Calculations on In1 La4 Rb1 Te4 [P2/m, #10] with DFT (PBEsol) yield a volume per atom of 36 Å^3/atom.
With DFT (r2SCAN), we obtain for a neutral N vacancy in VRe5N3 [P63mc] a M_tot(with vacancy) − M_tot(pristine) of 0.00 μB.
Calculations on Ba1 Cu1 Sc1 Se3 [Cmcm, #63] with hybrid DFT (HSE06) yield a calculated Eg^dir of 1.78 eV, a calculated band gap with SOC of 1.40 eV, a density ρ of 5.53 g/cm^3 and an E_hull (compound itself excluded from the hull) of -44 meV/atom.
Calculations on B1 Fe4 P2 [I4/mcm, #140] with DFT (r2SCAN) yield a volume per atom of 11 Å^3/atom.
With r2SCAN+rVV10, we obtain for Cs3 Nb9 Sb7 [C2/m, #12] a magnetization M of 0.0 μB per atom.
With DFT (PBEsol), we obtain for Te10 Ti23 [C2/m, #12] a density ρ of 6.28 g/cm^3, an E_hull (compound itself excluded from the hull) of 36 meV/atom and a Fermi-level density of states of 0.91 per eV per atom.
With DFT (r2SCAN), we obtain for Mg2Ru3Al2 [I4/mmm] a bulk modulus B0 of 111 GPa.
With DFT (r2SCAN), we obtain for N3 W1 Y1 [R3c, #161] a ΔEf of -1.2 eV atom⁻¹.
Calculations on ordered Mg1.4Zn0.6NiO3 [Imm2, #44] with hybrid DFT (HSE06) yield a ΔEf of -2.1 eV atom⁻¹.
Calculations on As7 Nb6 [P-6m2, #187] with DFT (r2SCAN) yield a bulk modulus B0 of 145 GPa.
With DFT (r2SCAN), we obtain for the (100) surface of Cu2 Li1 Se2 [P-421m, #113] a work function φ of 4.4 eV.
With DFT (r2SCAN), we obtain for the (010) surface of Cu1 Hg1 P1 S2 Si1 [C2/m, #12] a specific surface energy of 0.2 J m⁻².